First-principles data

r2SCAN+rVV10 predicts that neutral cobalt on the palladium site in intermetallic Co2Pd (P-62m) (calculated in a cell of 36 atoms) has a density of states within about 0.4 eV of the Fermi energy of 0.779 states/eV per atom, a spin polarization near the Fermi level of -65.27 %, a total magnetic moment per cell of 50.03 Bohr magnetons and a maximum site-projected spin moment of 2.025 Bohr magnetons.

r²SCAN predicts that a silicon atom occupying a carbon lattice site in Ti4AuZnC2 (titanium gold zinc carbide) (P-6m2) (1 of 8 replaced) has a substitutional energy of 3.56 eV.

r²SCAN gives neutral vanadium on the ruthenium site (14-fold site) in intermetallic V2MoRu3 (P4/mmm) (24-atom simulation cell, with respect to the elemental phases) a defect formation energy of -0.64 eV.

HISS gives a neutral O vacancy (site 2 of 3) in Sn3GeO8 (C222) (36-atom cell) a computed widest gap in the density of states around EF of 2.480 eV and a computed energy separation between the highest filled and lowest empty states of 2.480 eV.

DFT-LDA predicts that BrClCs2F4Pt (I4mm) (remark: doubtful: it includes the strain energy of another functional's geometry) has a ΔE_mix vs. I4/mmm Cs2PtF4Cl2 and I4/mmm Cs2PtF4Br2 of 1.240 meV atom⁻¹.

r²SCAN gives YRhH6 (yttrium rhodium hydride) (R-3m) a lattice parameter along the a axis of 4.425 Å and a lattice parameter c of 11.63 Å.

OFR2 predicts that Ti substituting for Hf (site 2 of 3) in Hf3Ta2NbC6 (P3m1) (1 in 9) has a density of states within about 0.4 eV of the Fermi energy of 0.255 states/eV per atom.

v2-sregTM gives As3Ge3La10 (P31m) a density of states within about 0.4 eV of the Fermi energy of 0.979 states/eV per atom.

r²SCAN predicts that a slab model of the (10-10) surface of intermetallic YAgSn (~8 Å thick, outermost Ag replaced by Au) has a work function φ of 4.71 eV.

r²SCAN predicts that Sn substituting for Ge in orthorhombic MgGeN2 (Pna21) (1 in 8) has a substitutional energy of 1.19 eV.

r2SCAN+D3(BJ) gives the (110) surface of Ti4CO (I41md) (9.9 Å film) a computed band gap Eg of 0.00 eV.

GGA-PBEsol predicts that intermetallic Rh4Ni (R-3m) has a volume of 13.0 Å³/atom.

HSE gives a rhodium atom occupying a tin lattice site in chalcopyrite cadmium tin diarsenide (1 of 8 replaced) a computed widest gap in the density of states around EF of 0.449 eV and a computed energy separation between the highest filled and lowest empty states of 0.000 eV. When undoped CdSnAs2 (chalcopyrite, I-42d) is measured, the band gap is 0.26 eV (298 K).

DFT-LDA predicts that a nanosheet of gray arsenic (3L) has a cleavage energy Ecl of 0.65 J m-2.

HSE predicts that a carbon atom occupying a silicon lattice site in zinc orthosilicate phase II (1 of 8 replaced) has a substitutional energy of 5.92 eV.

GGA-PBEsol predicts that intermetallic WFe2Pt3 (P4/mmm) has a density of states within about 0.4 eV of the Fermi energy of 0.737 states/eV per atom, a spin polarization near the Fermi level of -24.25 % and a maximum site-projected spin moment of 2.891 Bohr magnetons.